* amorphous InGaZnO4, O atom (of a hydroxyl; neighbours Ga at 1.89 Å (which has 4 O), Zn at 2.01 Å (5 O); H at 0.971 Å; 0.97 Å from the defect) at interstitial H (charge +1; as a hydroxyl; nearest metals Zn at 2.2 Å, Ga at 2.4 Å, In at 2.7 Å, Ga at 2.8 Å and In at 2.9 Å), 1 eV broadening, energy scale calibrated to ZnO's measured peak: r²SCAN with half a core hole (remark: not checked against measurements; a learned potential made the glass) X-ray absorption cross-section σ at O K-edge peak 1 of 3 1.19 Mb, σ_peak (O K-edge, 2nd of 3 peaks) 1.25 Mb, O K-edge XANES intensity at the top of peak 3 of 3 (as a cross section) 0.58 Mb